First-principles data

transition-state theory on rev-vdW-DF2//r2SCAN+rVV10 predicts that (benzene)(1,3-cyclohexadiene)ruthenium adsorbed on a full inhibitor layer of acetic acid (bound by AcOH + OH* → C2H3O2* + H2O; 0.7 per nm²) on methylated amorphous SiO2 (a model of SiOCH), with 2.8 Si-CH3 and 1.4 OH per nm² (1.45 nm² cell) (remark: not checked against measurements; one patch of a glass that a learned potential made; the slab may have a lower form; with estimated vibrations) has a log10(k_des/s⁻¹) for molecular desorption at 150 °C of 12.8.